## H-covered Si<sub>0.5</sub>Ge<sub>0.5</sub>(001) 2×1 surface, epitaxially strained by −2.0% to match Si, reaction Ge2H6(g) + H* → GeH3* + GeH4(g) (exchange with a surface group; the molecule's Ge atom gives one of its own H atoms to the leaving group, and takes the surface's) at a surface Si atom, 2.36 nm² simulation cell
rev-vdW-DF2//r2SCAN+rVV10 results
remark: not checked against measurements; one random arrangement of the alloy
adsorption energy before reaction (negative if bound): -0.34 eV
reaction energy (from the separated reactants to the separated products): -0.17 eV
reaction energy (from the separated reactants to the adsorbed products, before desorption): -0.31 eV
desorption energy of the gaseous product: 0.14 eV

## reduced-density amorphous InGaZnO<sub>4</sub> (ρ = 5.53 g cm⁻³), Ga atom (bonded to 4 O; 3.51 Å from the defect) at interstitial H (charge -1; as a hydroxyl; nearest metals Zn at 2.4 Å, Ga at 2.5 Å, In at 2.5 Å, In at 2.8 Å and Ga at 3.2 Å)
HSE06 on r2SCAN geometries results
remark: such values missed their lab check; a learned potential made the glass; metals trap two of the electrons, and in HSE06 such forms are almost never as stable as charge +1; includes a lasting rearrangement of the glass
quadrupole coupling C_Q of ⁷¹Ga: -11.5 MHz

## Sb-doped 4H-SiC (P6₃mc, 1.0×10²¹ cm⁻³, 2.08% of C sites substituted), neutral dopant in a periodic supercell, hexagonal site with 4 Si neighbors, undoped r2SCAN lattice parameters, 3m site symmetry, without SOC
TASK on r2SCAN geometries results
remark: not checked against measurements; another form is close in energy, and other methods may prefer it
mean energy of the Sb p level in the valence band (above the valence band edge): -0.28 eV
bottom of the Sb p level in the valence band (above the valence band edge): -0.53 eV
top of the Sb p level in the valence band (above the valence band edge): -0.04 eV
filling of the Sb p level in the valence band: 100 %
share on Sb of the Sb p level in the valence band: 29 %

## α-cristobalite SiO2(101) with 4.9 single silanols per nm², after adsorbing 1.2 HCl per nm², 1.63 nm² cell
r2SCAN+rVV10 results
mean Bader charge before the modification (surface Si bonded to 1 Cl of the added atoms): 3.35 e
mean Bader charge after the modification (surface Si bonded to 1 Cl of the added atoms): 3.30 e
mean length of the intact back bonds to O before the modification (surface Si bonded to 1 Cl of the added atoms): 1.619 Å
mean length of the intact back bonds to O after the modification (surface Si bonded to 1 Cl of the added atoms): 1.610 Å

## hydroxylated m-ZrO<sub>2</sub>(-111) surface (4.5 bridging OH/nm²), reaction O-H* + Ru(tmm)(CO)3 → O-Ru(CO)3(tmm·H)* (Ru(tmm)(CO)3 = tricarbonyl(trimethylenemethane)ruthenium) at a full inhibitor layer of aniline (bound by aniline + OH* → C6H6N* + H2O; 2.3 per nm²), less one molecule per cell,, 1.33 nm² periodic slab model
r2SCAN+rVV10 results
remark: other bonds change too
Bader charge of the reacting O atom at the transition state: -1.23 e
Bader charge of the reacting H atom at the transition state: 0.45 e
Bader charge of the reacting Ru atom at the transition state: 0.91 e
Bader charge of the reacting C atom at the transition state: -0.31 e

## second transition state in the aqueous cleavage of the Si-N bond of Si(NH2)2F-NHSiH3 (a cluster model of silicon nitride) by acid hydrolysis with H3O⁺, 3 further explicit waters, etchant at 1 mol/L, associative path; at this point: H transfer
B3LYP-D4/C-PCM results
Si-N distance (bond to the leaving group): 1.752 Å
magnitude of the imaginary frequency: 478 cm-1

## diamond cubic silicon, Sb–vacancy pair (E center) (SbSi–VSi), total magnetic moment 0 μB for q = +1 and 1 μB for q = 0
DD-r2SCAN results
remark: the spin is unsure; other motions may carry the capture; such barriers missed their lab check, and real ones can be far lower
Marcus capture barrier (electron capture at charge +1): 1.92 eV

## monoclinic hafnium oxide (space group P2<sub>1</sub>/c), Os atom occupying a Hf lattice site (OsHf), total magnetic moment 0 μB for q = -2 and 1 μB for q = -3
HSE06 results
remark: a lower electronic state was found; one charge is never the lowest (negative U); the host also self-traps holes; such energies were too low in their lab check
vertical emission energy if radiative (hole capture at charge -3): 2.87 eV

## pseudomorphic Zn on Nb(110), 2 monolayers
r2SCAN+rVV10 results
work function: 4.64 eV
shortest distance from the first layer to substrate Nb: 2.74 Å
Bader charge per atom of the first layer: -0.23 e
magnitude of the top layer's Hirshfeld spin moment per atom: 0.00 μB

## a-InGaZnO (In:Ga:Zn = 1:3:2), Zn atom (bonded to 4 O; 2.84 Å from the defect) at interstitial H (charge -1; as a hydroxyl; nearest metals Zn at 2.4 Å, Zn at 2.5 Å, Zn at 2.8 Å, In at 2.9 Å and Ga at 2.9 Å)
r2SCAN results
remark: not checked against measurements; a learned potential made the glass; metals trap two of the electrons, and in HSE06 such forms are almost never as stable as charge +1; without the cell's charged background, about 0.2 eV higher per unit of positive charge; with the core hole its sign may differ
initial-state Zn 1s binding-energy shift (relative to its element's mean in the defect-free film): -0.23 eV
initial-state Zn 1s binding-energy shift (relative to the same atom without the defect): 0.00 eV

## Si-O bond cleavage in Si(OH)<sub>3</sub>-OH by HF<sub>2</sub>⁻ in aqueous solution, no further explicit waters, etchant at 1 mol/L, associative path
B3LYP-D4/C-PCM results
remark: this method missed its lab check; with so few waters the separated reactants lie too high, so the etchant seems too reactive
Gibbs energy rise at 25 °C (between the two points that set ωB97M-V's barrier): 48.2 kJ/mol

## 4H-silicon carbide (space group P6<sub>3</sub>mc), B–O complex (B<sub>C</sub>–O<sub>i</sub>), 4H polytype, charge +1, on the C site with 4 Si at 1.89 Å, atom: Si with 1 O at 1.76 Å and 3 C at 1.83 to 1.87 Å, 1.8 Å from the defect
r2SCAN results
Bader charge of Si (ground state): 2.82 e
change in the Bader charge of Si (from the perfect crystal): 0.08 e

## bare Cu(100), ordered monolayer of the thiol C4H10S (R-SH → RS* + ½ H2, R = butyl), 4.51 molecules per nm², 2 per cell
rev-vdW-DF2 results
remark: this kind of calculation missed its lab check; without the metal adatoms that real thiolates bind; such changes were mostly too negative
change in work function on coating: -1.40 eV

## reaction of SiHCl₃ with (CH₃)₂NNH₂ to form SiCl₃NHN(CH₃)₂ and H₂ in the gas phase
transition-state theory with Eckart tunneling on CCSD(T)//ωB97X-D3(BJ) results
remark: the same calculation in ωB97M-V missed its lab check on rates
log10 of the rate constant in cm³ molecule⁻¹ s⁻¹ (100 °C, high-pressure limit): -36.5
log10 of the rate constant in cm³ molecule⁻¹ s⁻¹ (200 °C, high-pressure limit): -32.3
log10 of the rate constant in cm³ molecule⁻¹ s⁻¹ (300 °C, high-pressure limit): -29.4
log10 of the rate constant in cm³ molecule⁻¹ s⁻¹ (400 °C, high-pressure limit): -27.3

## F at the bcc Mo Σ5 (210)[001] symmetric tilt GB, area per solute atom of 0.89 nm²
r2SCAN results
remark: only its sign was checked against measurements
Rice-Wang change in the work of separation per solute atom (negative if embrittling) (solute at its most stable site on either fracture surface): -3.27 eV
change in the work of separation per area (solute at its most stable site on either fracture surface): -0.59 J/m²

## clean Ru(0001), reaction HfCpCl3 → C5H4Cl3Hf* + H* (by C-H scission; HfCpCl3 = trichloro(cyclopentadienyl)hafnium) at a full inhibitor layer of acetic acid (bound by AcOH → C2H3O2* + ½ H2; 7.6 per nm²), less one molecule per cell,, 1.57 nm² periodic slab model
r2SCAN+rVV10 results
Bader charge of the reacting C atom at the transition state: -0.28 e
Bader charge of the reacting H atom at the transition state: -0.01 e

## r-TiO<sub>2</sub> (rutile phase), (110) film, +0.5% epitaxial strain, Imma phase
r2SCAN+rVV10 results
remark: not checked against measurements; its symmetry isn't settled
mean bond length of Ti: 1.957 Å
shortest bond of Ti: 1.905 Å
effective coordination number of Ti: 5.9
largest displacement of Ti from its ideal site: 0.08 Å
largest displacement of O from its ideal site: 0.01 Å

## Mo5As4 (space group I4/m), r2SCAN structure
PBEsol + Boltzmann transport with a constant mean free path results
remark: the same calculation in r2SCAN missed its lab check; a component's sign depends on the scattering that is assumed; so anisotropic that a polycrystal's value can lie far from the mean
ordinary weak-field Hall coefficient at 295 K (negative if electron-like) (field along a): -1.82 ×10⁻¹⁰ m³/C
ordinary weak-field Hall coefficient at 295 K (negative if electron-like) (field along c): 2.24 ×10⁻¹⁰ m³/C
ordinary weak-field Hall coefficient at 295 K (negative if electron-like) (averaged over directions): -0.469 ×10⁻¹⁰ m³/C

## ZrCl<sub>4</sub> adsorbate on non-crystalline Al<sub>2</sub>O<sub>3</sub> with an areal density of 7.2 OH groups per nm², molecularly adsorbed at 0.90 per nm²
r2SCAN+rVV10 results
remark: one small patch, and a learned potential made the glass; the surface is metastable, as it has a lower form; a bond of the surface opens
shortest bond from adsorbate Zr to surface O: 2.23 Å
shortest bond from adsorbate Cl to surface Al: 2.35 Å
shortest hydrogen bond (O-H···Cl, from the surface's H to the acceptor): 2.51 Å
largest change in Zr-Cl bond length on adsorption: 0.306 Å

## cleavage of the free Mo(CO) cation into Mo⁺ and a neutral CO fragment
ωB97M-V//ωB97X-D3(BJ) results
remark: not checked against measurements
dissociation energy at 0 K: 1.06 eV

## a free-standing (001) film of 6 cation layers cut from polar orthorhombic (Pca21) HfO2, polar axis c, 1×2 cell, with 2 × (OH⁻ added on the positive face and H⁺ added on the negative face), doped with 1 Y for Hf and 1 interstitial H per 52 Å² cell, dopants in the outermost cation layer at the polarization's positive face
LDA on r2SCAN+rVV10 geometries results
remark: not checked against measurements
solution energy (taking up bixbyite Y2O3 and H2O and giving off monoclinic HfO2): -1.441 eV per Y

## aqueous [Si(H<sub>2</sub>SiO<sub>4</sub>)(H<sub>3</sub>SiO<sub>4</sub>)(OH)<sub>2</sub>]⁻ ion, tetrahedral, singlet, ligand bound by 2 O, protonated at O ×5; ligand, in any protonation state: silicate
ωB97M-V/SMD//B3LYP-D4 with no outer waters results
intrinsic atomic orbital charge on Si: 1.97 e
intrinsic atomic orbital charge on the H3SiO4 ligand: -0.69 e
intrinsic atomic orbital charge on the H2SiO4 ligand: -1.30 e
mean intrinsic atomic orbital charge per hydroxide ligand: -0.49 e
intrinsic atomic orbital charge on the most positive H: 0.425 e

## tetragonal (P42/nmc) ZrO2 with Ca on 6.25% of the cation sites and W on 6.25% of the cation sites, stress-free, one quasi-random Zr28Ca2W2O64 cell
r2SCAN results
remark: the same calculation in r2SCAN+rVV10 missed its lab check; the tetragonal cell is distorted, and is tetragonal only on average
mean static permittivity (at fixed strain): 44.1
lowest principal static permittivity (at fixed strain): 21.5
middle principal static permittivity (at fixed strain): 49.6
highest principal static permittivity (at fixed strain): 61.3

## the reaction RhO* → Rh* + O* on Rh(111)
optB88-vdW//rev-vdW-DF2 results
remark: this method puts whole depositions too far uphill
reaction energy (each species adsorbed separately): -0.28 eV

## CHC* → CH* + C* on Si-terminated tetragonal WSi<sub>2</sub>(112)
r2SCAN+rVV10//rev-vdW-DF2 results
remark: not checked against measurements; the surface itself rearranges
reaction energy (each species adsorbed separately): 0.52 eV

## reactant complex of the gas-phase protolysis WH2Cp2 + CH3OH → WH2(CH3O)Cp + CpH, multiplicity: singlet
ωB97X-D3(BJ) results
H-C distance (bond that the reaction forms): 2.64 Å
H-C Mayer bond order (bond that the reaction forms): 0.00

## La<sub>2</sub>O<sub>3</sub> glass, reaction La-O + HF → La-F + H-O of one molecule with one La-O bond, single representative site, r(La–O) = 2.39 Å, 6 O on the attacked La, 4 La on the leaving O, angles to the bond 91°/99°/159°
r2SCAN+rVV10 results
remark: a learned potential made the glass; other bonds change too; the molecule falls apart with no barrier; the attacked bond doesn't fully break
zero-point correction to the reaction energy (from the free gas and the empty glass): 0.10 eV

## near-interfacial V_O in an amorphous Al<sub>2</sub>O<sub>3</sub>/InGa<sub>3</sub>Zn<sub>2</sub>O<sub>8</sub> bilayer, both layers amorphous, 4.9 Å into the amorphous InGa3Zn2O8 from interface 1, total charge +2, reaction: H in the O vacancy + H on a nearby anion → the vacancy + H2
r2SCAN results
remark: one path at one site in one model; only H's modes are counted; not checked against measurements
zero-point correction to the forward barrier (with hydrogen): -0.089 eV
zero-point correction to the forward barrier (with deuterium): -0.063 eV
zero-point correction to the reverse barrier (with hydrogen): -0.011 eV
zero-point correction to the reverse barrier (with deuterium): -0.008 eV
zero-point correction to the reaction energy (with hydrogen): -0.077 eV
zero-point correction to the reaction energy (with deuterium): -0.055 eV

## a-InGaZnO (In:Ga:Zn = 5:1:6), In atom (bonded to 4 O at 2.03 to 2.08 Å), no defects, quench #1
r2SCAN results
remark: such values missed their lab check, which had only other elements; a learned potential made the glass
quadrupole coupling C_Q of ¹¹⁵In: 293 MHz
field-gradient asymmetry η: 0.74

## gaseous ZrCpCl⁺, doublet, cation of: chloro(cyclopentadienyl)zirconium
ωB97X-D3(BJ) results
shortest Zr-C distance (center to ligand): 2.365 Å
longest Zr-C distance (center to ligand): 2.473 Å
Zr-Cl distance: 2.330 Å
Cl-Zr-Cp angle: 172 degrees

## near-interface O vacancy with 2 N substituted for 2 O beside it, for amorphous SiO<sub>2</sub> on amorphous InGaZnO<sub>4</sub>, 1.3 Å into the a-InGaZnO<sub>4</sub> from interface 1
TASK results
remark: one site in one model; the glass itself may hold the carrier; includes a wider rearrangement of the stack; an unsure charge correction; the same calculation in HSE06 missed its lab check
transition level above valence band of amorphous InGaZnO4 (+2/0): 0.71 eV

## Ba2Mg3Si4 (space group C2/m), r2SCAN structure, axes b < a < c
PBEsol results
product ρλ of resistivity and mean free path (constant mean free path, from the conductivity's mean over directions): 58.5 ×10⁻¹⁶ Ω m²